DFT results

[transition-state theory on HSE06-D3(BJ)//r²SCAN+rVV10] a-SiO2 (4.1 OH/nm²), reaction O-H* + AlMe3 → O-AlMe2* + CH4 (AlMe3 = trimethylaluminium) at a full inhibitor layer of (dimethylamino)trimethylsilane (bound by SiMe3(NMe2) + H* → SiC3H9* + C2H7N; 2.8 per nm²), less one molecule per cell,, 10 Pa gas pressure, 1.45 nm² cell (remark: not checked against measurements; one patch of a glass that a learned potential made; the slab has a lower form; with estimated vibrations): Arrhenius Ea of the reaction from the adsorbed state at 250 °C = 0.71 eV, log10 of the rate constant from the adsorbed state in s⁻¹ at 250 °C = 6.2, base-10 logarithm of the reverse rate coefficient in s⁻¹ at 250 °C = -11.9, Arrhenius-form activation energy for release of the gaseous product from the surface at 250 °C = 0.11 eV, log10 k_des (k_des in s⁻¹) for the gaseous product at 250 °C = 11.8, log10 of the reaction probability at 250 °C = -4.3
[transition-state theory on ωB97M-V//r²SCAN+rVV10] amorphous Si3N4 with 4.3×10¹⁴ cm⁻² NH2 and 4.3×10¹⁴ cm⁻² NH, reaction C6H4N3* + H2O → benzotriazole + OH* at a full inhibitor layer of benzotriazole (bound by benzotriazole + NH2* → C6H4N3* + NH3; 3.4 per nm²), 10 Pa gas pressure, 1.16 nm² cell (remark: r2SCAN+rVV10 missed its lab check on layers' densities and losses; its edge-sharing tetrahedra may be unusually reactive; one patch of a glass that a learned potential made; the saddle covers only part of the step; the slab has a lower form; the top comes before the co-reactant splits): Arrhenius Ea of the reaction from the adsorbed state at 250 °C = 1.71 eV, log10 of the rate constant from the adsorbed state in s⁻¹ at 250 °C = -5.3, base-10 logarithm of the reverse rate coefficient in s⁻¹ at 250 °C = -6.5, log10 of the reaction probability at 250 °C = -16.3
[transition-state theory on optB88-vdW//r²SCAN+rVV10] bare amorphous Al2O3, reaction [C4H12NSi]* + Hf(NMe2)4 → NMe2* + [C4H12NSi]Hf(NMe2)3* (Hf(NMe2)4 = tetrakis(dimethylamido)hafnium) at a full inhibitor layer of (dimethylamino)trimethylsilane (bound by SiMe3(NMe2) → SiC4H12N* + CH3*; 0.9 per nm²), 1.11 nm² cell, gas at 10 Pa (remark: not checked against measurements; a higher saddle may lie on the way; an unconfirmed saddle; one patch of a glass that a learned potential made; with estimated vibrations): Arrhenius Ea of the reaction from the adsorbed state at 250 °C = 1.18 eV, log10 of the rate constant from the adsorbed state in s⁻¹ at 250 °C = -0.7, base-10 logarithm of the reverse rate coefficient in s⁻¹ at 250 °C = 4.0, log10 of the one-way (forward) rate per site in s⁻¹ at 250 °C, with no reverse reaction = -3.2